Calculated properties

Within PBEsol on rescaled r2SCAN geometries, the substitutional Ag-Cl pair (both on Cu sites) in copper (space group #225) (108-atom host supercell) (remark: not checked against measurements; only an order of magnitude, with no vibrational entropy) is found to have a common logarithm of the equilibrium pair formation constant at 100 °C (pairs over the product of unbound solutes, each normalised per host atom, at infinite dilution) of 2.3 and a common logarithm of the equilibrium pair formation constant at 400 °C (pairs over the product of unbound solutes, each normalised per host atom, at infinite dilution) of 1.9. Within r2SCAN meta-GGA, the O_i–P_Al defect pair in aluminum (space group #225) (108-atom host supercell) (remark: not checked against measurements; only an order of magnitude, with no vibrational entropy) is found to have a common logarithm of the equilibrium pair formation constant at 100 °C (pairs over the product of unbound solutes, each normalised per host atom, at infinite dilution) of 2.8 and a common logarithm of the equilibrium pair formation constant at 400 °C (pairs over the product of unbound solutes, each normalised per host atom, at infinite dilution) of 2.1.